First-principles data

[BLYP] ScZr2C3 (space group #139), (110) biaxial strain, ε = +4.5%: volume = 14.4 Å³ per atom
[DFT-PBEsol] ScAlP2 (space group #156), at 4 gigapascals: volume = 21.9 Å³ per atom